[r2SCAN+rVV10] phosphosilicate glass with one P to eight Si (modelled as Si32P4O74), reaction P=O + H2O → P(OH)-OH of one molecule with one P=O bond, at one 1.45 Å bond picked for a low transition state and for a low product, with the attacked P bonded to 4 O, and the double bond's O to 1 P, in the product (remark: the glass is a bond-switching model): distance from the attacked P to the double bond's O = 1.57 Å, separation between the P under attack and the incoming molecule's O = 1.65 Å, distance between the O of the molecule and the transferred H = 3.27 Å, distance from the double bond's O to the transferred H = 0.98 Å